Compound; Space group; System; Theory; Remark; Result; experiment
tetragonal AgAu2Sb; #123; in the InAu2Sb lattice; HSE06; doubtful; "DOS within ~0.2 eV of EF 0.290 states/eV per atom; mean Fermi velocity ⟨vF⟩ 12.42 10⁵ m/s"; -
tetragonal LaPdAuSn2; #129; -; PBEsol; -; DOS within ~0.2 eV of EF 0.398 states/eV per atom; -
orthorhombic Al5CoPd3Pt; #25; -; r²SCAN; -; "DOS within ~0.2 eV of EF 0.301 states/eV per atom; spin polarization ratio near the Fermi energy 1.12 %; largest atomic spin magnetic moment 1.008 μ_B"; -
rhombohedral Y4Zn2Al; #166; -; PBEsol; -; "DOS within ~0.2 eV of EF 1.104 states/eV per atom; Hill shear modulus 24.66 GPa; Young's modulus E in the Hill approximation 63.90 GPa; elastic stiffness constant C11 90.17 GPa; elastic stiffness constant C12 50.19 GPa; elastic stiffness constant C13 22.62 GPa"; -
tetragonal ordered Hf0.5Ti1.5N; #99; ε_[001] = +1.5%, uniaxial; r²SCAN; -; "DOS within ~0.2 eV of EF 0.453 states/eV per atom; strain energy 2.043 meV/atom; tension-positive uniaxial stress 3.236 GPa"; -
Ag2AuSb4; C2/m; +1% biaxial strain in the (001) plane, other dimensions held; HISS; doubtful: a control may not isolate what it is meant to, or may not be quite as described; DOS within ~0.2 eV of EF 0.408 states/eV per atom; -
VBr2Cl; Ama2; on the lattice of TiBr2Cl; LDA; -; "DOS within ~0.2 eV of EF 0.924 states/eV per atom; spin polarization ratio near the Fermi energy 83.56 %; largest atomic spin magnetic moment 1.488 μ_B"; -
tetragonal Pt5NiPd4; #123; -; LDA; -; "DOS within ~0.2 eV of EF 1.820 states/eV per atom; largest atomic spin magnetic moment 0.000 μ_B"; -
V3Ni; Pm-3n; -; SG4; -; DOS within ~0.2 eV of EF 1.479 states/eV per atom; -
rhombohedral AgInSeTe; #160; (0001) biaxial strain, ε = -1.2%; TM; -; "DOS within ~0.2 eV of EF 0.259 states/eV per atom; mean Fermi velocity ⟨vF⟩ 3.318 10⁵ m/s; strain energy 1.873 meV/atom; mean in-plane stress (negative in compression) -0.644 GPa"; -
B20 manganese monosilicide; -; (110) biaxial strain, ε = +1%; LDA; -; "DOS within ~0.2 eV of EF 0.874 states/eV per atom; spin polarization ratio near the Fermi energy -17.17 %; largest atomic spin magnetic moment 0.805 μ_B"; unstrained MnSi (B20, P213): ordered moment = 0.4 μB (for Mn, approximate, low-temperature helical phase)
orthorhombic TaRuCoPt; #47; -; WC+SOC; -; "DOS within ~0.2 eV of EF 0.683 states/eV per atom; mean Fermi velocity ⟨vF⟩ 3.700 10⁵ m/s"; -
CrCo2Zn3; Cmmm; -; r²SCAN; -; "DOS within ~0.2 eV of EF 0.491 states/eV per atom; spin polarization ratio near the Fermi energy -18.11 %; largest atomic spin magnetic moment 3.112 μ_B"; -
orthorhombic LaCoPb2; #63; -; r²SCAN; -; DOS within ~0.2 eV of EF 0.636 states/eV per atom; -
rhombohedral ordered Ga0.75Al0.25P0.25Sb0.75; #160; (0001) biaxial strain, ε = +1%; HSE06; -; DOS within ~0.2 eV of EF 0.021 states/eV per atom; -
orthorhombic Ti2Mo5Co; #47; ε_[100] = +1%, uniaxial; r²SCAN; -; "DOS within ~0.2 eV of EF 0.700 states/eV per atom; spin polarization ratio near the Fermi energy 16.49 %; largest atomic spin magnetic moment 1.537 μ_B; strain energy 1.228 meV/atom; tension-positive uniaxial stress 2.666 GPa"; -
rhombohedral NiCo2CuAl4; #166; -; BLYP; -; DOS within ~0.2 eV of EF 0.471 states/eV per atom; -
Th2NiSnN2As2; P-4m2; -; r²SCAN; -; DOS within ~0.2 eV of EF 0.151 states/eV per atom; -
rhombohedral Sc4AuAg2Cd; #166; ε_[0001] = +3%, uniaxial; WC; -; DOS within ~0.2 eV of EF 0.907 states/eV per atom; -
tetragonal Sr2Pt4AgAs3; #115; -; N12; doubtful; DOS within ~0.2 eV of EF 0.481 states/eV per atom; -
trigonal Sc2GeSe; #156; -; OFR2; -; DOS within ~0.2 eV of EF 0.533 states/eV per atom; -
tetragonal LuFeC2; #129; -; HSE06; -; "DOS within ~0.2 eV of EF 0.281 states/eV per atom; spin polarization ratio near the Fermi energy 9.07 %; largest atomic spin magnetic moment 2.091 μ_B"; -
tetragonal NiIrCu6; #123; (001) biaxial strain, ε = +2%; r²SCAN; -; "DOS within ~0.2 eV of EF 0.619 states/eV per atom; strain energy 1.511 meV/atom; mean in-plane stress (negative in compression) 0.655 GPa"; -
Zr3Ir2Cu; Cmmm; -3% uniaxial strain along [001]; WC; -; DOS within ~0.2 eV of EF 0.719 states/eV per atom; -